Within PET-OMAD-S+D3(BJ) (machine-learned potential), 3R-WS2 [R3m] ((0001) biaxial strain, ε = -3.6%) is found to have a strain energy per atom of 47.72 meV per atom and an average in-plane stress (tensile positive) of -13.59 GPa.
ScInGaAlS6 [R3] ((11-20) biaxial strain, ε = -1.5%) was studied in PET-OMAD-S+D3(BJ) (machine-learned potential), where its strain energy per atom equals 3.912 meV per atom and its average in-plane stress (tensile positive) equals -2.224 GPa.
Within r²SCAN, ordered TaAs0.5P0.5 [Imm2] (uniaxial strain ∥ [010]: +1.5%) is found to have a strain energy per atom of 2.577 meV per atom and a uniaxial stress σ (positive in tension) of 3.375 GPa.
MgSc2C2 [P-6m2] ((0001) biaxial strain, ε = -0.5%) was studied in revTPSS, where its strain energy per atom equals 0.850 meV per atom and its average in-plane stress (tensile positive) equals -1.257 GPa.
Within PBE+D3(BJ), ZrSnSe4 [P2/m] (+3% biaxial strain in the (100) plane) is found to have a strain energy per atom of 13.64 meV per atom and an average in-plane stress (tensile positive) of 2.785 GPa.
Within PET-OMAD-S (machine-learned potential), SnSiGe2 [Cm] (-3% biaxial strain in the (100) plane, other dimensions held) is found to have a strain energy per atom of 21.61 meV per atom and an average in-plane stress (tensile positive) of -4.984 GPa.
Within PW91, ordered Ge0.25Si0.75O2 [P-4] ((001) biaxial strain, ε = +1%) is found to have a strain energy per atom of 0.356 meV per atom and an average in-plane stress (tensile positive) of 0.412 GPa.
FeGe2 [Fmmm] (applied [100]–[001] shear of +3%) was studied in SevenNet-0 (machine-learned potential), where its strain energy per atom equals -0.052 meV per atom and its shear stress equals -0.042 GPa.
TaNbO5 [Pm] (+2% uniaxial strain along [100], other dimensions held) was studied in GGA-PBEsol, where its strain energy per atom equals 5.232 meV per atom and its uniaxial stress σ (positive in tension) equals 6.287 GPa.
B1 AlN (applied [001]–[110] shear of +2.4%) was studied in GGA-PBEsol, where its strain energy per atom equals 4.626 meV per atom and its shear stress equals 7.473 GPa.
Within RPBE, ordered Ge0.5Si0.5O2 [Cmmm] (ε_biax = +2% in the (100) plane, all other strains zero) is found to have a strain energy per atom of 13.65 meV per atom and an average in-plane stress (tensile positive) of 11.49 GPa.
Nb5N6 [P63/mcm] ((10-10) biaxial strain, ε = -1%) was studied in PET-MAD-S 1.6 (machine-learned potential), where its strain energy per atom equals 3.525 meV per atom and its average in-plane stress (tensile positive) equals -5.200 GPa.
Within PW91, ordered Sn0.25Si0.75 [P3m1] ((0001) biaxial strain, ε = +0.8%) is found to have a strain energy per atom of 1.585 meV per atom and an average in-plane stress (tensile positive) of 1.228 GPa.
Within GGA-PBE, ordered Ga0.5Al0.5As [C222] ((010) biaxial strain, ε = +3%) is found to have a strain energy per atom of 13.17 meV per atom and an average in-plane stress (tensile positive) of 2.873 GPa.
ordered Ga0.75In0.125Al0.125N [P-42m] ((001) biaxial strain, ε = +0.5%) was studied in GGA-PBEsol, where its strain energy per atom equals 0.386 meV per atom and its average in-plane stress (tensile positive) equals 1.164 GPa.
Within GGA-PBE, wurtzite CuCl [P63mc] (+3% biaxial strain in the (0001) plane, other dimensions held) is found to have a strain energy per atom of 8.348 meV per atom and an average in-plane stress (tensile positive) of 2.748 GPa.